Computed values

DD-PBE0 on HSE06 geometries gives the indium-calcium pair (In_Ga–Ca_Ga) in wurtzite GaN in P6₃mc, no. 186 (charge 0, spin 1/2, about C1 symmetry, nucleus: Ga with 4 N at 1.92 to 1.95 Å, 1.95 Å from the atom with the most spin) a ⁶⁹Ga quadrupole coupling constant of 19.9 MHz and an integrated spin magnetization in the atom's Voronoi volume of -0.007 electrons. r2SCAN on HSE06 geometries gives S on O's site next to a vacancy of Ga in beta-Ga2O3 in C2/m (charge 0, spin 1/2, on the Ga site with 4 O at a mean 1.84 Å and the O site with 3 Ga at a mean 1.87 Å, about C1 symmetry, nucleus: Ga with 3 O at 1.83 to 1.87 Å and 1 S at 2.30 Å, 2.3 Å from the atom with the most spin) (remark: a lower, rearranged state exists) a ⁶⁹Ga quadrupole coupling constant of 37.4 MHz and an integrated spin magnetization in the atom's Voronoi volume of 0.008 electrons.